## uncovered Ru(0001) compared with a SiOCH surrogate, methylated amorphous SiO2 carrying 2.8 Si-bound CH3 and 1.4 OH per nm², initial uptake of bis(ethylcyclopentadienyl)ruthenium after the inhibitor methoxytrimethylsilane (100 Pa; a layer with a one-molecule gap in each cell wherever it stays), precursor supplied at 10 Pa
transition-state theory on optB88-vdW//r2SCAN+rVV10 (no better than guessing on published processes) results
remark: r2SCAN+rVV10 missed its lab check on sticking probabilities; first steps on ideal surfaces, not a film's selectivity; one patch of a glass that a learned potential made; the limits are for a further step that takes 1 s or no time; the slab may have a lower form; this approach missed its lab check on selectivity; uptake on Ru(0001) is rough; uptake on SiOCH may be too high
minimum log10 ratio of the uptake rate on Ru(0001) to that on SiOCH at 150 °C: 11.5
upper limit of log10(R_Ru(0001)/R_SiOCH) for uptake at 150 °C: 15.2